Calculated properties

## AlGe2Si2As (Pmn21), temperature: 300
Boltzmann equation in PBEsol results
average lattice thermal conductivity at 300 K from the Boltzmann transport equation (PBEsol): 52.72 W m⁻¹ K⁻¹
lattice thermal conductivity along the least conductive direction at 300 K (BTE, PBEsol): 42.40 W m⁻¹ K⁻¹
lattice thermal conductivity anisotropy κ_max/κ_min at 300 K (PBEsol, BTE): 1.56
phonon ⟨Γ/ω⟩ at 300 K (PBEsol, BTE): 0.24 %
relative contribution of phonon coherences to the lattice thermal conductivity at 300 K (BTE, PBEsol): 1.39 %

## ordered CdSe0.75S0.25 (P-43m), temperature: 300
Boltzmann equation in PBEsol results
average lattice thermal conductivity at 300 K from the Boltzmann transport equation (PBEsol): 6.90 W m⁻¹ K⁻¹
lattice thermal conductivity along the least conductive direction at 300 K (BTE, PBEsol): 6.90 W m⁻¹ K⁻¹
lattice thermal conductivity anisotropy κ_max/κ_min at 300 K (PBEsol, BTE): 1.00
phonon ⟨Γ/ω⟩ at 300 K (PBEsol, BTE): 2.49 %
relative contribution of phonon coherences to the lattice thermal conductivity at 300 K (BTE, PBEsol): 1.95 %

## BeGaBO4 (R3), temperature: 300
Boltzmann equation in PBEsol results
average lattice thermal conductivity at 300 K from the Boltzmann transport equation (PBEsol): 18.76 W m⁻¹ K⁻¹
lattice thermal conductivity along the least conductive direction at 300 K (BTE, PBEsol): 16.18 W m⁻¹ K⁻¹
lattice thermal conductivity anisotropy κ_max/κ_min at 300 K (PBEsol, BTE): 1.48
phonon ⟨Γ/ω⟩ at 300 K (PBEsol, BTE): 0.63 %
relative contribution of phonon coherences to the lattice thermal conductivity at 300 K (BTE, PBEsol): 2.17 %

## zinc-blende GaN (F-43m), temperature: 300
Boltzmann equation in PBEsol results
average lattice thermal conductivity at 300 K from the Boltzmann transport equation (PBEsol): 215.61 W m⁻¹ K⁻¹
lattice thermal conductivity along the least conductive direction at 300 K (BTE, PBEsol): 215.61 W m⁻¹ K⁻¹
lattice thermal conductivity anisotropy κ_max/κ_min at 300 K (PBEsol, BTE): 1.00
phonon ⟨Γ/ω⟩ at 300 K (PBEsol, BTE): 0.20 %
relative contribution of phonon coherences to the lattice thermal conductivity at 300 K (BTE, PBEsol): 1.00 %
observed: GaN (P63mc): thermal conductivity 2 W/(cm K) (approximate)

## Sr2AgSc2Ge2VO12 (I41/acd), temperature: 300
Boltzmann equation in PBEsol results
average lattice thermal conductivity at 300 K from the Boltzmann transport equation (PBEsol): 1.30 W m⁻¹ K⁻¹
lattice thermal conductivity along the least conductive direction at 300 K (BTE, PBEsol): 1.26 W m⁻¹ K⁻¹
lattice thermal conductivity anisotropy κ_max/κ_min at 300 K (PBEsol, BTE): 1.10
phonon ⟨Γ/ω⟩ at 300 K (PBEsol, BTE): 4.36 %
relative contribution of phonon coherences to the lattice thermal conductivity at 300 K (BTE, PBEsol): 56.71 %

## HgCd3GeTe6 (Cc), temperature: 300
Boltzmann equation in PBEsol results
average lattice thermal conductivity at 300 K from the Boltzmann transport equation (PBEsol): 0.34 W m⁻¹ K⁻¹
lattice thermal conductivity along the least conductive direction at 300 K (BTE, PBEsol): 0.32 W m⁻¹ K⁻¹
lattice thermal conductivity anisotropy κ_max/κ_min at 300 K (PBEsol, BTE): 1.12
phonon ⟨Γ/ω⟩ at 300 K (PBEsol, BTE): 4.63 %
relative contribution of phonon coherences to the lattice thermal conductivity at 300 K (BTE, PBEsol): 30.59 %

## LiMgAlF6 (P312), temperature: 300
Boltzmann equation in PBEsol results
average lattice thermal conductivity at 300 K from the Boltzmann transport equation (PBEsol): 6.58 W m⁻¹ K⁻¹
lattice thermal conductivity along the least conductive direction at 300 K (BTE, PBEsol): 6.48 W m⁻¹ K⁻¹
lattice thermal conductivity anisotropy κ_max/κ_min at 300 K (PBEsol, BTE): 1.05
phonon ⟨Γ/ω⟩ at 300 K (PBEsol, BTE): 2.10 %
relative contribution of phonon coherences to the lattice thermal conductivity at 300 K (BTE, PBEsol): 8.00 %

## Fe2Al2As2O9 (Pbam), temperature: 300
Boltzmann equation in PBEsol results
remark: without scattering by spins
average lattice thermal conductivity at 300 K from the Boltzmann transport equation (PBEsol): 7.68 W m⁻¹ K⁻¹
lattice thermal conductivity along the least conductive direction at 300 K (BTE, PBEsol): 5.06 W m⁻¹ K⁻¹
lattice thermal conductivity anisotropy κ_max/κ_min at 300 K (PBEsol, BTE): 1.95